| Compound | Case | Theory | Remark | Result |
|---|---|---|---|---|
| amorphous SiO$_{2}$ with 4.1 OH/nm² | band of the bend of CH bonded to two C (the 3rd highest in wavenumber of 6 such; 2 modes per cell) at the reacting site after the step O-H* + SiPh(OMe)3 → O-SiPh(OMe)2* + MeOH, cell covering 1.5 square nanometres | rev-vdW-DF2 | such values missed their lab check in r2SCAN+rVV10; one small patch, and a learned potential made the glass; the product may have lower forms | intensity-weighted centroid of the harmonic frequencies 1161 cm^-1 |
| tetragonal P42/nmc Hf$_{0.5}$Zr$_{0.5}$O$_{2}$ with Ge substituting 6.25% of the cations | in-plane lattice fixed to the polar phase's (111) plane at +1% biaxial strain, most stable orientation of this phase, one Hf$_{15}$Zr$_{15}$Ge$_{2}$O$_{64}$ special quasirandom structure | r2SCAN+rVV10 | the tetragonal cell is distorted, and is tetragonal only on average | ECN(O) 3.0; average length of bonds to O 2.091 Å |
| elementary step CH$_{3}$C(CH$_{3}$)NCCH$_{2}$* + * → CH$_{3}$C(CH$_{2}$)NCCH$_{2}$* + H* on CoSi$_{2}$(111) with Si termination | - | harmonic transition-state theory on r2SCAN+rVV10//rev-vdW-DF2 | the same calculation in rev-vdW-DF2 missed its lab check on barriers | decadic logarithm of the forward rate coefficient in s⁻¹ at 200 °C 5.2; decadic logarithm of the forward rate coefficient in s⁻¹ at 300 °C 6.4; decadic logarithm of the forward rate coefficient in s⁻¹ at 400 °C 7.3; log10 of the reverse rate coefficient in s⁻¹ per surface site at 300 °C, for unit coverages of the reacting species 6.1 |
| reaction Ru(C6H6)(tmm)(g) + 11 O3(g) → Ru(s) + C6H6(g) + 4 CO2(g) + 11 O2(g) + 3 H2O(g) | tmm: trimethylenemethane | CCSD(T) with measured sublimation enthalpies | - | enthalpy change of the reaction at 298 K -42.37 eV |